Calculated properties

Q: What does DD-RSH-CAM give for Pt_i in cubic GaAs (remark: this charge state isn't settled)?
A: The distance from the Pt atom to its nearest neighbour, As (charge +2) is 2.45 Å.

Task: estimate the DD-RSH-CAM result for Pt_i in zinc-blende InAs (space group #216).
Answer: distance from the Pt atom to its nearest neighbour, As (charge +1) 2.51 Å and distance from the Pt atom to its nearest neighbour, As (charge 0) 2.55 Å